triclinic Sr4Ca4Ti3Ge5O24 (P1) | DFT-HSE06 | calculated E_g^dir 4.40 eV | calculated electronic band gap E_g with SOC included 4.39 eV